Simulation summary

crystal & space group & system & functional & remark & γ_surf [J m⁻²] \\
\hline
Ir2As & Fm-3m & (311) surface & r2SCAN & - & 1.8 \\
Mg3InSb5Se6S6 & Cm & (001) surface & r2SCAN & - & 0.1 \\
Cs₆Ta₅ReOCl₄F₃₀ (102) surface & P1 & - & r²SCAN+rVV10 & perhaps lowered by a distortion & 0.2 \\
KPbBi (103) surface & Pnma & - & r²SCAN+rVV10 & may be polar & 0.3 \\
Mg2TeSe & P63/mmc & (11-28) surface & r²SCAN+rVV10 & - & 0.6 \\
AlTaO₄ (110) surface & I4₁md & - & r2SCAN & - & 1.3 \\
FeNi2Pt & P4/mmm & (111) surface & r2SCAN & - & 2.0 \\
InAl₃As₄ (105) surface & I-42m & - & r²SCAN+rVV10 & may be polar & 1.1 \\
Nd₂BiO₂ (105) surface & I4/mmm & - & r²SCAN+rVV10 & - & 1.1 \\
K₂HfSi₃O₉·H₂O (010) surface & P2₁2₁2₁ & - & r2SCAN & - & 0.9 \\
LaPd₄Ag (100) surface & Cmmm & - & r2SCAN & - & 1.3 \\
Cs₂TeSe₂ (201) surface & Cmc2₁ & - & r²SCAN+rVV10 & - & 0.3 \\
MgHf9Ga2Sb4 & I-42m & (101) surface & r²SCAN+rVV10 & - & 1.7 \\
AgHg₃ (10-12) surface & P-6m2 & - & LDA & - & 0.6 \\
AgMgGaSe3 & Cm & (31-1) surface & r2SCAN & - & 0.4 \\
Fe2MnSi & Fm-3m & (100) surface & r2SCAN & - & 2.2 \\
SrPtO₂ (110) surface & Pmmm & - & r2SCAN & - & 0.7 \\
BeGaBO₄ (0001) surface & R-3 & - & r2SCAN & - & 1.2 \\
HfZrCu₂ (1-10) surface & P1 & - & r2SCAN & - & 2.0 \\
Be2GeSiN4 & P-4m2 & (100) surface & r2SCAN & - & 2.8 \\
Ge₇Se (010) surface & Cmcm & - & r2SCAN & - & 0.1 \\
Lu₄Zr₃O₁₂ (20-1) surface & P-1 & - & r2SCAN & - & 1.2 \\
Zn2P2Se6 & R-3 & (10-14) surface & r²SCAN+rVV10 & - & 0.3 \\
MgHgCd2Se4 & I-42m & (001) surface & r²SCAN+rVV10 & - & 0.6 \\
RhIrO4 & P-421m & (110) surface & r2SCAN & - & 1.6 \\
BaSrHgSn (331) surface & F-43m & - & r2SCAN & - & 0.6 \\
La₃Cu₃BiSb₃ (02-21) surface & R3c & - & r2SCAN & may be polar & 1.0 \\
BeGeP₂ (102) surface & Pmma & - & r2SCAN & - & 0.9 \\
Ag2InGaTe2Se2 & Pc & (011) surface & r2SCAN & may be polar & 0.3 \\
ZnSnAs₂ (116) surface & P-42c & - & r²SCAN+rVV10 & - & 0.9 \\
TaSi₂ (001) surface & I4/mmm & - & r2SCAN & - & 1.9 \\
InAl₄N₅ (301) surface & P2₁ & - & r²SCAN+rVV10 & - & 2.5 \\